Q: What does HSE06 ΔSCF on r²SCAN geometries give for Na<sub>i</sub>-Ge<sub>Si</sub> in low quartz (silicon(IV) oxide) (charge +1, atom: Na with 6 O at 2.18 to 2.50 Å and 2 Si at 2.79 to 2.82 Å, part of the defect) (remark: such values missed their lab check, which had only other elements)?
A: The Na 1s core-level shift with respect to the sodium interstitial in the +1 charge state is -0.09 eV.

Q: What does PBEsol ΔSCF on r²SCAN geometries give for Na<sub>i</sub>-Sn<sub>Si</sub> in Si (elemental silicon) (charge +1, atom: Na with 9 Si at 2.51 to 2.80 Å and 1 Sn at 2.83 Å, part of the defect) (remark: such values missed their lab check, which had only other elements; one k-point can split like atoms by about 0.3 eV)?
A: The Na 1s core-level shift with respect to the sodium interstitial in the +1 charge state is 0.01 eV.